Calculated properties

formula & symmetry & case & method & result \\
\hline
rock-salt TiC & Fm-3m & -0.75% uniaxial strain along [001] & r2SCAN+rVV10 & ρλ figure of merit for c-axis transport 23.48 10⁻¹⁶ Ω m²; strain energy 0.870 meV per atom; stress along the uniaxial loading direction (positive for tension) -3.805 GPa \\
tetragonal In$_2$Pt$_3$Ti & P4/mmm & constrained to the TiRh$_3$In$_2$ lattice & PBEsol & ρλ figure of merit for c-axis transport 18.16 10⁻¹⁶ Ω m² \\